Computed values

Q: What does HSE06 ΔSCF give for an O atom (bonded to 1 H at 1.01 Å, 1 Zn at 2.05 Å and 2 In at 2.19 to 2.34 Å; bonded to the added H; 4.0 Å into the amorphous In3GaZn2O8 from the interface) at an O vacancy with added 2 H (charge +4; 5.7 Å into the amorphous In3GaZn2O8 from the interface) in a stack of amorphous Al2O3 on amorphous In3GaZn2O8 (remark: atoms' shifts narrowly missed their lab check; one small model of the interface; includes a wider rearrangement of the stack; the passivant doesn't stay bonded at the defect; the defect has rebonded away from its first site)?
A: The core-level O 1s binding-energy shift (relative to the mean line inside the amorphous In3GaZn2O8 without the defect) is 2.36 eV.

Task: estimate the r²SCAN+rVV10 result for polar o-HfO2 with 3.12% of the cations replaced by Sr and 1.56% of the O sites left vacant as compensation ((111) thin film under +1% biaxial strain, one quasirandom Hf31SrO63 supercell).
Answer: density 10.193 g/cm³ and effective polar phonon frequency 296 cm-1

Task: estimate the r²SCAN on r²SCAN+rVV10 geometries result for a C atom (bonded to 3 H and N; one of 2 alike) of intact adsorbed HNMe2 on HfO2 (amorphous, 6.7 surface OH per nm²) (at a coverage of 0.84/nm²) (remark: one small patch, and a learned potential made the glass).
Answer: Bader charge of C (ground state) 0.33 e, Bader charge of C (with the core hole, counting its charge) -0.79 e and adsorbate's gain of Bader electrons with the core hole (which overstates the charge transfer) 0.11

Q: What does LAK on r²SCAN geometries give for an O atom (bonded to 1 In, 1 Ga and 1 Zn; 2.31 Å from the defect) at interstitial H (charge +1; as a hydroxyl; nearest metals Zn at 2.4 Å, Ga at 2.5 Å, Ga at 2.6 Å, In at 2.8 Å and In at 3.0 Å) in a-InGaZnO4 (low density, 4.75 g/cc) (remark: such values missed their lab check; a learned potential made the glass; includes a lasting rearrangement of the glass)?
A: The quadrupole coupling C_Q of ¹⁷O is 5.31 MHz.

Q: What does transition-state theory on HSE06-D3(BJ)//r²SCAN+rVV10 give for the reaction HfCl4 → HfCl4 (which only trades Cl with the surface, and is left with no bond to it) on Si(100)-(2×1), with one Cl on each dimer atom (1.18 nm² cell, gas at 10 Pa) (remark: r2SCAN+rVV10 missed its lab check on sticking probabilities)?
A: The Arrhenius activation energy of the reaction from the adsorbed state (250 °C) is 0.80 eV, the log10 of the rate constant of the reaction from the adsorbed state in s⁻¹ (250 °C) is 3.5 and the log10 of the forward rate per site in s⁻¹, ignoring the reverse reaction (250 °C) is -5.3.

Q: What does r²SCAN+rVV10 give for the band of the symmetric C-H stretch of CH3 bonded to N (5 modes per cell) at the reacting site after the step N-H* + Hf(NMe2)4 → N-Hf(NMe2)3* + HNMe2 on AlN(10-10) with all Al on-top sites singly occupied by NH2 and all N on-top sites by H (computational cell 0.9 nm² in area) (remark: noisy force constants; the product may have lower forms)?
A: The harmonic wavenumber of the band's lowest mode is 2891 cm-1, the harmonic wavenumber of the band's highest mode is 2921 cm-1, the harmonic wavenumber (as seen by a field normal to the surface) is 2914 cm-1 and the harmonic wavenumber (as seen by a field parallel to the surface) is 2907 cm-1.

Task: estimate the HSE06-D3(BJ)//r²SCAN+rVV10 result for the reaction N-H* + SiH3Me → N-SiH2Me* + H2 (SiH3Me = methylsilane) on amorphous Si3N4 with surface densities of 4.3 NH2 and 4.3 NH per nm² (1.16 nm² of surface per supercell) (remark: not checked against measurements; its edge-sharing tetrahedra may be unusually reactive; one patch of a glass that a learned potential made; the slab has a lower form).
Answer: reaction energy (from the separated reactants to the adsorbed products) -0.90 eV, reaction energy (from the separated reactants to the separated products) -0.80 eV and desorption energy of the gaseous product 0.11 eV

Task: estimate the DFT (LDA) result for a parallel bilayer of boron phosphide on WS2 in AbA Ca stacking (atomic planes listed from the bottom, A/B/C for anions, layers strained to share one in-plane unit cell) (remark: not checked against measurements).
Answer: valence band maximum relative to the vacuum above -5.286 eV and conduction band minimum relative to the vacuum above -4.478 eV

Q: What does RPBE//rev-vdW-DF2 give for CH3N(CH2)CH3(ads) → N(CH3)2(ads) + CH2(ads) on Al-terminated theta-CuAl2(001) (remark: not checked against measurements)?
A: The reaction energy (each species adsorbed separately) is -0.82 eV.

Q: What does ωB97X-D3(BJ) give for the reactant complex of the gas-phase oxidative addition Rh(acac)(CO) + CH3OH → RhH(CH3O)(acac)(CO) (singlet; acac: acetylacetonate)?
A: The entropy at 298 K and 1 bar relative to the separated reactants is -163.3 J/(mol K) and the total Hirshfeld charge on the first reactant's atoms is -0.18 e.

Q: What does DFT-r2SCAN give for Hf2Al (I4/mcm) (DFT-r2SCAN optimised crystal structure)?
A: The mean Fermi velocity is 3.80 ×10⁵ m/s.

Task: estimate the HSE06 on r²SCAN+rVV10 geometries result for polar o-Hf0.5Zr0.5O2 with 6.25% of the cations replaced by Pb and 3.12% of the O sites left vacant as compensation (fully relaxed, single Hf15Zr15Pb2O62 SQS) (remark: not checked against measurements).
Answer: calculated band gap (counting any defect levels) 4.01 eV

Task: estimate the transition-state theory on PBE0-D3(BJ) result for the gas-phase reaction AlCl2(NHiPr) → AlCl2(NH2) + propene (remark: not checked against measurements).
Answer: log10 of the high-pressure rate constant in s⁻¹ (200 °C) -20.4, log10 of the high-pressure rate constant in s⁻¹ (300 °C) -14.4 and log10 of the high-pressure rate constant in s⁻¹ (400 °C) -10.2

Task: estimate the rev-vdW-DF2 result for the CH4 adsorbate on Co(0001) (remark: this method missed its lab check).
Answer: adsorption energy (negative if bound) -0.13 eV

Task: estimate the DFT-PBEsol result for wurtzite GaN with Mg on 4.17% of the cation sites and Ta on 2.08% of the cation sites (stress-free, one quasi-random Ga45Mg2TaN48 cell, single domain) (remark: the same calculation in r2SCAN+rVV10 missed its lab check).
Answer: piezoelectric constant d33 3.2 pm/V, piezoelectric constant d31 -1.6 pm/V, piezoelectric constant d15 -3.3 pm/V and piezoelectric constant d33,f of a clamped film (along c) 2.31 pm/V

Task: estimate the optB88-vdW//rev-vdW-DF2 result for Ti4P3 (I-43d) (remark: not checked against measurements).
Answer: harmonic enthalpy of formation at 298 K (from solid Ti and black phosphorus) -1.177 eV/atom

Q: What does r²SCAN+rVV10 give for a 5-atom palladium nucleus on the surface of monolayer WSe2 (most favorable stacked or standing-up configuration)?
A: The shortest Pd-Pd distance within the cluster is 2.52 Å, the shortest distance to a surface Se atom is 2.35 Å, the net Bader charge on the cluster is -0.01 e, the net Hirshfeld spin moment on the cluster is 1.7 μB and the adhesion energy against the free cluster frozen in this shape (positive if bound) is 3.54 eV.

Task: estimate the harmonic transition-state theory on RPBE//rev-vdW-DF2 result for the reaction CH4* → CH3* + H* on Co/Si-terminated CoSi2(110).
Answer: log10 of the forward rate constant in s⁻¹ (200 °C) -1.2, log10 of the forward rate constant in s⁻¹ (300 °C) 0.8, log10 of the forward rate constant in s⁻¹ (400 °C) 2.2, log10 of the backward rate constant in s⁻¹ (300 °C, per site at unit coverages) 6.2 and log10 of the reaction probability per collision from the gas (300 °C) -12.4

Task: estimate the detailed balance with unit sticking on rev-vdW-DF2 result for the SiHCl3 adsorbate on Cu(111) (remark: this method missed its lab check on binding energies).
Answer: log10 of the desorption rate constant in s⁻¹ (200 °C) 12.6, log10 of the desorption rate constant in s⁻¹ (300 °C) 13.0 and log10 of the desorption rate constant in s⁻¹ (400 °C) 13.3

Q: What does r²SCAN+rVV10 give for (111)-oriented polar orthorhombic HfO2 (space group Pca2_1) between short-circuited (0001)-oriented ruthenium electrodes (6 cation planes thick, hcp Ru strained to fit the film, abrupt single-domain model, polarization counted from cubic fluorite, polarized from bottom to top, with one O vacancy in the outermost layer at the top interface, one per 45 Å², neutral cell, planes counted from the interface that the polarization points away from) (remark: not checked against measurements)?
A: The mean cation Bader charge in cation plane 1 is 2.57 e, the mean cation Bader charge in cation plane 2 is 2.66 e, the mean cation Bader charge in cation plane 3 is 2.66 e, the mean cation Bader charge in cation plane 4 is 2.66 e, the mean cation Bader charge in cation plane 5 is 2.66 e and the mean cation Bader charge in cation plane 6 is 2.40 e.

Q: What does ωB97M-V/SMD//B3LYP-D4 with no outer waters give for [CoF4]²⁻(aq) (tetrahedral, quartet)?
A: The intrinsic atomic orbital charge on Co is 1.45 e, the mean intrinsic atomic orbital charge per F ligand is -0.86 e and the spin population on Co is 2.78.

Q: What does r²SCAN+rVV10//rev-vdW-DF2 give for the reaction Mo(N(CH3)2)4* → Mo(N(CH3)2)3* + N(CH3)2* on Mo(321) (remark: this method puts whole depositions too far uphill)?
A: The reaction energy (each species adsorbed separately) is -2.41 eV.

Task: estimate the DD-r²SCAN result for Ni on Al's site in α-Al2O3 (R-3c) (in its lowest form at each charge) (remark: not checked against measurements).
Answer: transition level above valence band (0/-1) 2.74 eV, pressure coefficient of the transition level's height above the valence band (0/-1) 22 meV/GPa and pressure coefficient of the transition level's depth below the conduction band (0/-1) 28 meV/GPa

Q: What does optB88-vdW//r²SCAN+rVV10 give for butylamine adsorbed on methylated a-SiO2 (SiOCH model) with 2.8 Si-CH3 and 1.4 OH per nm² (1.45 nm² of surface per supercell) (remark: not checked against measurements; one patch of a glass that a learned potential made; the slab may have a lower form)?
A: The molecular adsorption energy (negative if bound) is -1.24 eV.